Q: What does PBEsol give for a Ba atom occupying a Sr lattice site (Ba_Sr) in Sr2Pt5Cd5 (Amm2, orthorhombic) (x_Ba = 25%)?
A: The mean density of states in a window of roughly ±0.4 eV centred on E_F is 0.409 states/eV per atom.